First-principles data

Sn2ZnSr in P2_1/m, no. 11, (110)-oriented surface, 9.8 Å film by HISS -> calculated VBM–CBM gap 0.00 eV